Ga3AlHg2Se4 (Cm) by DFT-HSE06 (remark: doubtful: it includes the strain energy of another functional's geometry) -> ΔH_mix relative to HgGa2Se2 (C2/m) and HgAl2Se2 (C2/m) -4.886 meV atom⁻¹